{"formula": "gas-phase dissociative ionization e⁻ + TiCl4(SMe2) → TiCl4⁺ + Me2S + 2 e⁻", "xc": "r²SCAN-D4//ωB97X-D3(BJ)", "remark": "not checked against measurements", "0 K thermochemical threshold energy [eV]": 11.63}
{"formula": "gas-phase ion-pair formation e⁻ + ZnCl(NEt2) → Zn(NEt2)⁺ + Cl⁻ + e⁻", "xc": "r²SCAN-D4//ωB97X-D3(BJ)", "remark": "not checked against measurements", "0 K thermochemical threshold energy [eV]": 8.03}
{"formula": "electron-induced heterolytic cleavage TeO(OH)2 → Te(OH)2⁺ + O⁻ in the gas phase", "xc": "r²SCAN-D4//ωB97X-D3(BJ)", "remark": "not checked against measurements", "0 K thermochemical threshold energy [eV]": 11.05}
{"formula": "gas-phase ion-pair formation e⁻ + TeMeCl → TeMe⁺ + Cl⁻ + e⁻", "xc": "r²SCAN-D4//ωB97X-D3(BJ)", "remark": "not checked against measurements", "0 K thermochemical threshold energy [eV]": 7.37}
{"formula": "gas-phase dissociative electron attachment e⁻ + Cu(hfac)(vtms) → Cu(vtms) + hfac⁻", "case": "hfac: hexafluoroacetylacetonato, vtms: vinyltrimethylsilane", "xc": "ωB97M-V//ωB97X-D3(BJ)", "remark": "not checked against measurements", "0 K thermochemical threshold energy [eV]": 1.15}
{"formula": "gas-phase ion-pair formation e⁻ + ZnH(NMe2) → Zn(NMe2)⁺ + H⁻ + e⁻", "xc": "r²SCAN-D4//ωB97X-D3(BJ)", "remark": "not checked against measurements", "0 K thermochemical threshold energy [eV]": 9.89}
{"formula": "gas-phase dissociative ionization e⁻ + BH(OMe)2 → BH(OMe)⁺ + OCH3 + 2 e⁻", "xc": "r²SCAN-D4//ωB97X-D3(BJ)", "remark": "not checked against measurements", "0 K thermochemical threshold energy [eV]": 12.01}
{"formula": "gas-phase dissociative ionization e⁻ + AsPhCl2 → AsCl2⁺ + Ph + 2 e⁻", "xc": "B2GP-PLYP-D3(BJ)//ωB97X-D3(BJ)", "remark": "not checked against measurements", "0 K thermochemical threshold energy [eV]": 11.78}
{"formula": "gas-phase electron-impact dissociative ionization ClO2F + e⁻ → O⁺ + ClOF + 2e⁻", "xc": "CCSD(T)//ωB97X-D3(BJ)", "remark": "not checked against measurements", "0 K thermochemical threshold energy [eV]": 16.49}
{"formula": "gas-phase dipolar dissociation e⁻ + FeI2(CO)3 → FeI2(CO)2⁻ + CO⁺ + e⁻", "xc": "B2GP-PLYP-D3(BJ)//ωB97X-D3(BJ)", "remark": "not checked against measurements; a ground state's spin is unsure; spin-contaminated", "0 K thermochemical threshold energy [eV]": 11.63}
{"formula": "the gas-phase dissociative ionization e⁻ + W(O)Me → WMe⁺ + O + 2 e⁻", "xc": "ωB97M-V//ωB97X-D3(BJ)", "remark": "not checked against measurements", "0 K thermochemical threshold energy [eV]": 14.56}
{"formula": "the gas-phase dissociative electron attachment e⁻ + CFClI2 → CFI2 + Cl⁻", "xc": "B2GP-PLYP-D3(BJ)//ωB97X-D3(BJ)", "remark": "not checked against measurements", "0 K thermochemical threshold energy [eV]": -0.46}